Simulation summary

When a (111)-oriented surface of cubic CsAlTiO4 in F-43m is calculated with DFT (r2SCAN) (remark: may be polar), the surface energy is 1.16 J/m2.
We ran DFT (r2SCAN) on a (100)-oriented surface of triclinic Rb3ReO5 in P-1 and found that its surface energy is 0.22 J/m2.
When a (210)-oriented surface of orthorhombic CsSrAsSe4 in P212121 is calculated with r2SCAN+rVV10, the surface energy is 0.28 J/m2.
We ran DFT (r2SCAN) on a (011)-oriented surface of monoclinic AlSbO4 in P2/c and found that its surface energy is 1.57 J/m2.
When a (103)-oriented surface of orthorhombic GdReCo in Imma is calculated with DFT (r2SCAN), the surface energy is 1.90 J/m2.
When a (331)-oriented surface of cubic ThB12 in Fm-3m is calculated with DFT (r2SCAN), the surface energy is 2.80 J/m2.
We ran DFT (r2SCAN) on a (010)-oriented surface of orthorhombic K3SrO in Cmcm and found that its surface energy is 0.07 J/m2.
We ran DFT (r2SCAN) on the (10-1) surface of ZnCoMn5N7 in Cm and found that its surface energy is 1.09 J/m2.
We ran DFT (r2SCAN) on the (011) surface of MnGe3O8 in Immm and found that its surface energy is 1.25 J/m2.
When a (110)-oriented surface of cubic ErHg2In in Fm-3m is calculated with DFT-LDA, the surface energy is 0.77 J/m2.
We ran r2SCAN+rVV10 on a (20-1)-oriented surface of monoclinic Cs4Te3S3 in P21 and found that its surface energy is 0.29 J/m2.
We ran DFT (r2SCAN) on a (110)-oriented surface of orthorhombic MnAg3 in Cmmm and found that its surface energy is 1.01 J/m2.
We ran DFT (r2SCAN) on a (0001)-oriented surface of hexagonal MgNbB4 in P6/mmm and found that its surface energy is 1.70 J/m2.
We ran DFT (r2SCAN) on the (0001) surface of Mg2Ir3Si in P63/mmc and found that its surface energy is 1.78 J/m2.
When the (311) surface of Ir6Zn2B in Fm-3m is calculated with DFT (r2SCAN), the surface energy is 2.33 J/m2.
When a (100)-oriented surface of orthorhombic Bi4WO8Te in Pnc2 is calculated with DFT (r2SCAN), the surface energy is 0.42 J/m2.
We ran DFT (r2SCAN) on the (013) surface of Zr4TiSnO12 in P21 and found that its surface energy is 1.24 J/m2.
We ran DFT (r2SCAN) on a (120)-oriented surface of orthorhombic NaZnSnBi in P212121 and found that its surface energy is 0.41 J/m2.
We ran DFT (r2SCAN) on the (10-1) surface of YTa2O5N in Pc (remark: may be polar) and found that its surface energy is 1.65 J/m2.
When a (13-40)-oriented surface of hexagonal CsMo3S3 in P63/m is calculated with r2SCAN+rVV10, the surface energy is 0.36 J/m2.
We ran r2SCAN+rVV10 on a (0001)-oriented surface of rhombohedral LiAlP2S6 in R3 and found that its surface energy is 0.13 J/m2.
We ran DFT (r2SCAN) on the (221) surface of A15 Mo3Ge in Pm-3n and found that its surface energy is 2.76 J/m2.
When a (103)-oriented surface of tetragonal BeSiS3 in I-42d is calculated with r2SCAN+rVV10, the surface energy is 0.66 J/m2.
We ran DFT (r2SCAN) on a (20-1)-oriented surface of monoclinic MgGa4Al7Nb3O24 in Cm and found that its surface energy is 1.05 J/m2.
When a (321)-oriented surface of tetragonal Cs4Na4Sb in I4/m is calculated with DFT (r2SCAN) (remark: perhaps lowered by a distortion), the surface energy is 0.07 J/m2.
We ran DFT (r2SCAN) on the (100) surface of Tl2Ag2TeS in P21/m (remark: perhaps lowered by a distortion) and found that its surface energy is 0.25 J/m2.
When a (001)-oriented surface of orthorhombic Ni2CuZn2Al10 in Amm2 (nonmagnetic calculation) is calculated with DFT (PBEsol), the surface energy is 0.94 J/m2.
We ran r2SCAN+rVV10 on the (100) surface of RaZrS3 in Pnma and found that its surface energy is 0.74 J/m2.
When a (01-12)-oriented surface of trigonal Pt2Hg in P-3m1 is calculated with r2SCAN+rVV10 (remark: perhaps lowered by a distortion), the surface energy is 1.15 J/m2.
We ran DFT (r2SCAN) on a (01-18)-oriented surface of rhombohedral La2Al3Th2Si3O5 in R-3m and found that its surface energy is 0.99 J/m2.
We ran DFT (PBEsol) on the (0001) surface of YBeAl in P-6m2 and found that its surface energy is 1.47 J/m2.
When a (10-11)-oriented surface of trigonal Ag2RhIrS4 in P-3m1 is calculated with DFT (r2SCAN) (remark: may be polar), the surface energy is 0.86 J/m2.